DFT results

* rhombohedral Sc2SbAsO6 (R3m), ε_biax = +1.6% in the (10-10) plane: DSH calculated bandgap energy 6.22 eV
* trigonal Sr3N2 (strontium nitride) (P-3m1): HSE06 (remark: without LO-TO splitting) highest-frequency Γ mode without LO–TO splitting 389 cm-1